{"formula": "SrAu₂Si₂", "sg": "No. 139", "case": "single magnesium impurity atom", "xc": "r²SCAN", "remark": "it replaces Au", "heat of solution ΔH_sol at the solubility limit [eV]": 0.43, "ΔV [Å³ per solute atom]": 4.8}
{"formula": "La9Ru4In5", "sg": "I4/mmm", "case": "dilute P solute", "xc": "r²SCAN", "remark": "it replaces Ru", "heat of solution ΔH_sol at the solubility limit [eV]": 0.80, "ΔV [Å³ per solute atom]": 4.6}
{"formula": "Fe3Ge", "sg": "Pm-3m", "case": "dilute Te solute", "xc": "r²SCAN", "remark": "it replaces Ge", "heat of solution ΔH_sol at the solubility limit [eV]": 1.55, "ΔV [Å³ per solute atom]": 10.3}
{"formula": "Tm6Cu16Al7", "sg": "Fm-3m", "case": "dilute Co solute", "xc": "r²SCAN", "remark": "it replaces Cu; 4f moments left out", "heat of solution ΔH_sol at the solubility limit [eV]": 0.28, "ΔV [Å³ per solute atom]": -0.4, "impurity moment μ_imp [μ_B]": 1.5}